First-principles data

We ran WC on MoTiC (#160) (remark: doubtful: it includes the strain energy of another functional's geometry) and found that its formation energy is -0.5 eV/atom.